diamond cubic elemental silicon, B–Se complex (BSi–SeSi), charge 0, spin 1/2, about Cs symmetry, nucleus: Si with 3 Si at 2.34 to 2.35 Å and 1 Se at 2.53 Å, with the most spin, mean of 2 alike / DD-PBE0 on HSE06 geometries (remark: probably depends on the cell's size; the isotropic part lacks core polarization) / isotropic hyperfine interaction with the ²⁹Si nucleus: -20.8 MHz / b(²⁹Si) (A∥ = a + 2b): -11.1 MHz
4H-carborundum (P6_3mc), Mg–O complex (Mg_Si–O_i), 4H polytype, charge -1, spin 1/2, on the quasi-cubic site of Si, about Cs symmetry, nucleus: Si with 1 O at 1.63 Å and 3 C at 1.84 to 1.85 Å, 2.63 Å from the atom with the most spin / r2SCAN on HSE06 geometries (remark: the isotropic part lacks core polarization) / isotropic hyperfine interaction with the ²⁹Si nucleus: -60.6 MHz / b(²⁹Si) (A∥ = a + 2b): -4.17 MHz